Computed values

According to DFT-HSE06, tetragonal Zr$_{2}$NbAu in P4/mmm, No. 123 has a density of states N(E) averaged over approximately E$_{F}$ ± 0.2 eV of 0.826 states/eV per atom.
At the DFT-HSE06 level, tetragonal SrFeN in P4/nmm, No. 129 shows a density of states N(E) averaged over approximately E$_{F}$ ± 0.2 eV of 0.135 states/eV per atom, a near-E$_{F}$ spin polarization of 11.82 % and a largest single-site spin moment (m$_{max}$) of 3.066 μ_B.